Calculated properties

bare Ru(0001) surface, full inhibitor layer of CF3COOH (bound by CF3COOH → C2O2F3* + ½ H2), 1.57 nm² cell, 6.3 molecules per nm² / optB88-vdW//r2SCAN+rVV10 (remark: r2SCAN+rVV10 missed its lab check on layers' densities and losses) / average reaction energy per molecule: -1.48 eV / reaction energy for re-adsorption of the most weakly bound molecule: -0.50 eV
amorphous SiO2 surface with an OH density of 4.1 nm⁻², full inhibitor layer of (3-aminopropyl)triethoxysilane (bound by APTES + H* → SiC7H18NO2* + C2H6O), 1.45 nm² cell, 1.4 molecules per nm² / optB88-vdW//r2SCAN+rVV10 (remark: r2SCAN+rVV10 missed its lab check on layers' densities and losses; one patch of a glass that a learned potential made; the slab has a lower form) / average reaction energy per molecule: -1.58 eV / reaction energy for re-adsorption of the most weakly bound molecule: -1.60 eV
bare Cu(111) surface, full inhibitor layer of chlorotrimethylsilane (bound by SiMe3Cl → SiC3H9* + Cl*), 1.48 nm² cell, 2.0 molecules per nm² / rev-vdW-DF2//r2SCAN+rVV10 (remark: r2SCAN+rVV10 missed its lab check on layers' densities and losses; this layer may not form) / average reaction energy per molecule: -0.68 eV / reaction energy for re-adsorption of the most weakly bound molecule: -0.80 eV
bare Mo(110), full inhibitor layer of hexamethyldisilazane (bound by SiMe3(NHSiMe3) → SiC3H10N* + SiC3H9*), 1.54 nm² cell, 1.3 molecules per nm² / optB88-vdW//r2SCAN+rVV10 (remark: r2SCAN+rVV10 missed its lab check on layers' densities and losses) / average reaction energy per molecule: -2.27 eV / reaction energy for re-adsorption of the most weakly bound molecule: -2.32 eV
amorphous HfO2 surface with an OH density of 6.7 nm⁻², full inhibitor layer of pivalic acid (bound by tBuCOOH + OH* → C5H9O2* + H2O), 1.19 nm² cell, 3.3 molecules per nm² / HSE06-D3(BJ)//r2SCAN+rVV10 (remark: r2SCAN+rVV10 missed its lab check on layers' densities and losses; one patch of a glass that a learned potential made) / average reaction energy per molecule: -0.80 eV / reaction energy for re-adsorption of the most weakly bound molecule: -0.70 eV
bare TiN(100), full inhibitor layer of imidazole (bound by imidazole → C3H3N2* + ½ H2), 1.78 nm² cell, 3.9 molecules per nm² / rev-vdW-DF2//r2SCAN+rVV10 (remark: r2SCAN+rVV10 missed its lab check on layers' densities and losses) / average reaction energy per molecule: -0.90 eV / reaction energy for re-adsorption of the most weakly bound molecule: -1.09 eV